[GFN1-xTB (tight binding)] trigonal ordered In0.75Ga0.25N [P3m1], (0001) in-plane biaxial strain of -1%: E_strain = 1.448 meV atom⁻¹, mean in-plane normal stress in the tension-positive convention = -1.461 GPa
[LDA (VWN)] trigonal MoWS2Se2 [P3m1], (0001) plane strained biaxially by +2.4%, remaining dimensions unchanged (remark: doubtful: it includes the strain energy of another functional's geometry): E_strain = 29.75 meV atom⁻¹
[DFT (PBE)] SnGeSiS6 [Cc], -3% biaxial strain in the (001) plane: E_strain = 5.323 meV atom⁻¹, mean in-plane normal stress in the tension-positive convention = -1.047 GPa
[DFT (PBEsol)] tetragonal Hf2SrBaO6 [P4/mmm], (100) in-plane biaxial strain of +1%: E_strain = 3.186 meV atom⁻¹, mean in-plane normal stress in the tension-positive convention = 3.810 GPa
[DFT-LDA] monoclinic PtZrS4 [P2/m], uniaxial strain ε = +1.5% along [010] (remark: doubtful: it includes the strain energy of another functional's geometry): E_strain = 4.008 meV atom⁻¹
[Stillinger-Weber (force field)] rhombohedral ordered CdS0.75Se0.25 [R3m], (0001) in-plane biaxial strain of -1%: E_strain = 2.133 meV atom⁻¹, mean in-plane normal stress in the tension-positive convention = -1.357 GPa
[GFN1-xTB (tight binding)] trigonal ordered Ge0.875Si0.125 [P3m1], uniaxial strain ε = -2.25% along [11-20]: E_strain = 3.609 meV atom⁻¹, σ_uniaxial (tensile > 0) = -2.229 GPa
[EAM (force field)] monoclinic Ni2PdPtFe2 [P2/m], [001]–[010] shear strain: +0.75%: E_strain = 0.094 meV atom⁻¹, shear stress σs = 0.320 GPa
[AM05] rhombohedral SiC (carborundum) [R-3m], uniaxial strain ε = -0.8% along [11-20]: E_strain = 0.973 meV atom⁻¹, σ_uniaxial (tensile > 0) = -3.554 GPa
[DFT (PBE)] tetragonal CuNaO [I4/mmm], (001) plane strained biaxially by -3.6%, remaining dimensions unchanged: E_strain = 20.49 meV atom⁻¹
[DFT (r2SCAN)] L12 Au3Pt, uniaxial strain ε = +0.5% along [111]: E_strain = 0.140 meV atom⁻¹, σ_uniaxial (tensile > 0) = 0.478 GPa
[MACE-MPA-0 (machine-learned potential)] monoclinic In2GeSiO7 [Cm], (001) plane strained biaxially by +3%, remaining dimensions unchanged: E_strain = 19.79 meV atom⁻¹, mean in-plane normal stress in the tension-positive convention = 7.727 GPa
[PET-MAD-S 1.6 (machine-learned potential)] monoclinic Ga3NPAs [Cm], (001) plane strained biaxially by +2%, remaining dimensions unchanged: E_strain = 9.631 meV atom⁻¹, mean in-plane normal stress in the tension-positive convention = 4.144 GPa
[PET-MAD-S 1.6 (machine-learned potential)] Hf3TiSi8 [C222], +2% biaxial strain in the (001) plane: E_strain = 10.98 meV atom⁻¹, mean in-plane normal stress in the tension-positive convention = 5.445 GPa
[rigid-ion Morse (force field)] LiNbO3-type magnesium metasilicate, uniaxial strain ε = -0.8% along [1-100]: E_strain = 0.503 meV atom⁻¹, σ_uniaxial (tensile > 0) = -2.289 GPa
[CHGNet 0.3.0 (machine-learned potential)] tetragonal MoWRe2O12 [P4mm], (001) in-plane biaxial strain of +0.8%: E_strain = 2.735 meV atom⁻¹, mean in-plane normal stress in the tension-positive convention = 3.805 GPa